compound; space group; case; method; remark; result; experiment
SrSnS2; P21/m, monoclinic; (100) facet, film thickness 8.4 Å; PET-OMat-S (machine-learned potential); -; surface energy γ 0.37 J/m^2; -
In2Sb2S3Te3; R3m, rhombohedral; zinc dopant on an indium site (ZnIn) (next to 6 S), 25% Zn doping; HSE06+D3(BJ); -; calculated energy gap between occupied and unoccupied states 0.000 eV; -
Hf5In; P4/mmm, tetragonal; -; PBEsol; -; formation energy -0.07 eV per atom; -
Hf4RuRh3; I4/mmm, tetragonal; -; LDA; -; DOS near EF (about ±0.4 eV) 0.783 states/eV per atom; -
Cs2AgCl; Cmcm, orthorhombic; (001) facet, film thickness 9.8 Å; HISS; -; calculated lowest direct bandgap 0.385 eV; -
Pt4Ag; I4/m, tetragonal; -; PBEsol; -; atomic volume 15.3 Å³ per atom; -
ordered Sn0.5Ge0.5Te; Pm, monoclinic; -; r2SCAN; -; "calculated maximum bandgap in the neighbourhood of the Fermi energy 0.379 eV; calculated energy gap between occupied and unoccupied states 0.379 eV"; -
Ag2Zn8Ga; C2/m; (100) surface, 13.4 Å film; HSE12; -; electron work function 4.06 eV; -
Mo2SSeTe2; -; ultrathin sheet; r2SCAN; doubtful; EA 4.02 eV; -
TcSi; P213, cubic; neutral silicon monovacancy (VSi), 32-atom host supercell; r2SCAN; -; DOS near EF (about ±0.4 eV) 0.707 states/eV per atom; -
LiTlSe2; I-42d, tetragonal; indium dopant on a thallium site (InTl), 1-in-8 replacement; HSE06; -; "calculated maximum bandgap in the neighbourhood of the Fermi energy 1.716 eV; calculated energy gap between occupied and unoccupied states 1.716 eV"; -
NaAuO2; Cmcm, orthorhombic; (100) facet, film thickness 5.4 Å; r2SCAN; -; EA 3.91 eV; -
In4GaTe3Se2; R-3m, rhombohedral; (11-20) facet, film thickness 4.2 Å; HSE06; -; calculated band-gap energy 0.00 eV; -
SrHN; Cmcm, orthorhombic; -; optB88-vdW; doubtful: it includes the strain energy of another functional's geometry; formation energy -0.84 eV per atom; -
AgLiCdSiSe4; I-4, tetragonal; -; MGGAC; -; "optical absorption threshold at 10 per micron 3.423 eV; 589 nm reflectivity 17.67 %; optical constant n at 589 nm 2.451; extinction coefficient κ (λ = 589 nm) 0.000; optical constant n at 193 nm 2.226; extinction coefficient κ (λ = 193 nm) 1.353"; -
YTaGe; P4/nmm, tetragonal; (100) facet, film thickness 8.0 Å; PBEsol; -; electron work function 3.75 eV; -
DyNi2P2; I4/mmm, tetragonal; -; MS0; -; "DOS near EF (about ±0.2 eV) 0.645 states/eV per atom; spin polarization around the Fermi energy -49.01 %; maximum local spin moment 4.564 Bohr magnetons"; -
Ti2Rh2Ni2GaAl; P-4m2; neutral Ga vacancy, 32-atom cell; r²SCAN+SOC; -; DOS near EF (about ±0.4 eV) 0.759 states/eV per atom; -
Au8InSn2; C2/m, monoclinic; (001) facet, film thickness 19.3 Å; optPBE-vdW; doubtful: the cells may differ in a second way, such as a distortion that only some of them made, so their differences needn't come from the stated change; electron work function 4.66 eV; -
TiCo5; Cmmm, orthorhombic; (100) facet, film thickness 5.2 Å; BEEF-vdW; doubtful: it includes the strain energy of another functional's geometry; surface energy γ 2.56 J/m^2; -
FeAl3Si2; I4cm, tetragonal; neutral iron monovacancy (VFe), relative to the pure elements, supercell of 24 atoms; AM05; doubtful: it includes the strain energy of another functional's geometry; E_f 3.12 eV; -
EuAgCuGe2; F222; -; HSE06; -; atomic volume 19.8 Å³ per atom; -
Zr4InC2S; P-6m2, hexagonal; neutral sulfur antisite on the carbon site (SC), 32-atom host supercell; MS0; -; DOS near EF (about ±0.4 eV) 0.272 states/eV per atom; -
SrAl; Cmcm, orthorhombic; neutral aluminum monovacancy (VAl) (4-fold site), 32-atom host supercell; HSE06; -; DOS near EF (about ±0.4 eV) 0.576 states/eV per atom; -
Mo2Ga2C; P63/mmc, hexagonal; arsenic dopant on a gallium site (AsGa), 1-in-16 replacement; r2SCAN; doubtful; substitution energy -0.12 eV; -
KTe; P63/mmc, hexagonal; iodine dopant on a tellurium site (ITe), 1-in-16 replacement; r2SCAN; -; "calculated maximum bandgap in the neighbourhood of the Fermi energy 0.990 eV; calculated energy gap between occupied and unoccupied states 0.000 eV"; -
In; P63/m; (10-11) surface, 8.2 Å film; PBEsol; -; surface energy γ 0.37 J/m^2; In (I4/mmm): mean surface energy = 0.63 J/m² (generally measured just below the melting point)
Pt2AgZn2; -; (100) surface slab, ~7 Å thick, indexed on the ordered crystal's axes; MVS; -; DOS near EF (about ±0.2 eV) 0.288 states/eV per atom; -
kesterite Cu2ZnSnSe4; I-4, tetragonal; tellurium dopant on a tin site (TeSn), 1-in-4 replacement; r2SCAN; -; "calculated maximum bandgap in the neighbourhood of the Fermi energy 0.236 eV; calculated energy gap between occupied and unoccupied states 0.236 eV"; undoped Cu2ZnSnSe4 (kesterite, I-4): band gap = 1.05 eV (300 K, direct)
CsKPdH2; I4mm, tetragonal; (110) facet, film thickness 6.0 Å; TPSS; -; ionization energy 2.80 eV; -
Zn2Ge2Sb3P; C2, monoclinic; -; PBEsol; -; atomic volume 25.7 Å³ per atom; -
ZrInSn2; P4/mmm, tetragonal; -; PBEsol; -; atomic volume 22.9 Å³ per atom; -